Formula  System  Functional  Remark  Result
Ca/Ta co-doped rocksalt AlN with 16.7% Ca and 8.33% Ta on the cation sites  fully relaxed, single Al$_{36}$Ca$_{8}$Ta$_{4}$N$_{48}$ SQS  PBEsol  not checked against measurements  a-axis lattice constant 4.246 Å
supported Fe_3 cluster on bare m-HfO$_{2}$($\bar{1}$11)  most favorable lying-down configuration  r2SCAN+rVV10  -  d$_{min}$(Fe-Fe) in the cluster 2.40 Å; distance to the nearest surface O atom 1.93 Å; Bader charge transfer from the cluster to the support (positive when the cluster loses electrons) 0.64 e; m$_{s}$ of the cluster (Hirshfeld, net) 8.6 μ_B; E$_{adh}$ (vs. isolated cluster at its as-adsorbed geometry, positive if bound) 4.56 eV
rearranged form of amorphous SiO2 with F  one impact of a neutral 5 eV Cl atom, incident along the normal, aimed at a point 0.1 Å from the highest Si atom, on a line that passes 0.89 Å from F 0.8 Å above the top and 0.10 Å from Si 0.4 Å below the top, slab at 0 K  r2SCAN molecular dynamics  one trajectory, not a mean; a learned potential made the glass  kinetic energy of the retained atoms at the end of the 289 fs run 1.50 eV; net potential energy gained by the end of the 289 fs simulation 1.92 eV; energy extracted by the damping forces emulating the rest of the solid over the whole 289 fs run 0.77 eV
reaction MoCp(CO)2(NO)* → MoCp(CO)(NO)* + CO* on Mo(110) precovered with 11.4 O per nm²  1.75 nm² of surface per periodic cell  harmonic transition-state theory on optB88-vdW//rev-vdW-DF2  the same calculation in rev-vdW-DF2 missed its lab check on clean surfaces' barriers; the layer has a lower arrangement that the search missed; the barrier may be too high, as the path starts above the reactants' lowest state; the layer rearranges into a higher form than its reference, and a lower one may exist  log10(reaction probability per collision from the gas) at 300 °C, site blocking by the layer ignored 0.0